Within DFT-PBEsol, Zr2TiN (P63/mmc) is found to have a formation energy of -0.90 eV per atom.